{"compound": "MnScInS3", "space_group": "Pnma", "method": "hybrid DFT (HSE06)", "calculated E_g [eV]": 1.4}
{"compound": "HgSe", "space_group": "Pmmn", "method": "hybrid DFT (HSE06)", "calculated E_g [eV]": 0.5, "experiment": "HgSe (F-43m): band gap 0.0 eV (zero-gap material)"}
{"compound": "C7H7N3", "space_group": "Pca21", "method": "hybrid DFT (HSE06)", "calculated E_g [eV]": 3.3}
{"compound": "Li2CeTmSe4", "space_group": "P2/m", "method": "hybrid DFT (HSE06)", "remark": "4f levels left out", "calculated E_g [eV]": 2.4}
{"compound": "Y2Se5", "space_group": "Cmcm", "method": "r2SCAN+rVV10", "calculated E_g [eV]": 0.0}
{"compound": "InF", "space_group": "Pbcm", "method": "hybrid DFT (HSE06)", "calculated E_g [eV]": 0.9}
{"compound": "Ca7CuPt2O12", "space_group": "C2", "method": "hybrid DFT (HSE06)", "calculated E_g [eV]": 3.2}
{"compound": "SrYCuS3", "space_group": "Pnma", "method": "hybrid DFT (HSE06)", "calculated E_g [eV]": 2.2}
{"compound": "Sr2IrPd3As4", "space_group": "P-4m2", "method": "DFT (r2SCAN)", "calculated E_g [eV]": 0.0}
{"compound": "monoclinic LaS2", "method": "hybrid DFT (HSE06)", "calculated E_g [eV]": 1.3}
{"compound": "YTiF7", "space_group": "P21/c", "method": "hybrid DFT (HSE06)", "calculated E_g [eV]": 6.6}
{"compound": "SrZr3N4", "space_group": "R-3m", "method": "DFT (r2SCAN)", "calculated E_g [eV]": 0.0}
{"compound": "FrRbTe5", "space_group": "Cm", "method": "hybrid DFT (HSE06)", "calculated E_g [eV]": 1.0}
{"compound": "K2Y(CO3)(PO4)", "space_group": "P21/m", "method": "hybrid DFT (HSE06)", "calculated E_g [eV]": 6.3}
{"compound": "Rb2Mg2SeS2", "space_group": "C2/m", "method": "hybrid DFT (HSE06)", "calculated E_g [eV]": 2.6}
{"compound": "Na2PbPuS4", "space_group": "P2/m", "method": "DFT (r2SCAN)", "calculated E_g [eV]": 0.3}
{"compound": "CuV3O8", "space_group": "Cm", "method": "hybrid DFT (HSE06)", "calculated E_g [eV]": 0.4}
{"compound": "SrMgAsBr", "space_group": "R-3m", "method": "hybrid DFT (HSE06)", "calculated E_g [eV]": 2.5}
{"compound": "HoNiP", "space_group": "P63/mmc", "method": "DFT (r2SCAN)", "remark": "4f levels left out", "calculated E_g [eV]": 0.0}
{"compound": "CeHo5N6", "space_group": "C2/m", "method": "DFT (r2SCAN)", "remark": "4f levels left out", "calculated E_g [eV]": 0.0}
{"compound": "Fr2RaP2O6", "space_group": "R-3m", "method": "DFT (r2SCAN)", "calculated E_g [eV]": 4.7}
{"compound": "LiMgGaF6", "space_group": "P42nm", "method": "DFT (r2SCAN)", "calculated E_g [eV]": 7.2}
{"compound": "Ca2InGa2", "space_group": "Cmmm", "method": "DFT (r2SCAN)", "calculated E_g [eV]": 0.0}
{"compound": "TlBi4F13", "space_group": "I-4", "method": "hybrid DFT (HSE06)", "calculated E_g [eV]": 5.5}